Within HSE06, trigonal ordered In$_{0.75}$Ga$_{0.25}$N (P3m1) (on the lattice of In3ScN4) is found to have a calculated minimum direct band gap of 0.668 eV.
Within PBE0@PBE, a 2D form of BO$_2$N (+1% uniaxial strain in its plane, at right angles to a shortest lattice vector, other dimensions held) is found to have a calculated minimum direct band gap of 3.235 eV.
tetragonal Sr$_2$TiPbO$_6$ (P4/mmm) was studied in PBE, where its calculated minimum direct band gap equals 1.818 eV.
Within RPBE, YAH (YAlO$_3$) is found to have a calculated minimum direct band gap of 3.877 eV.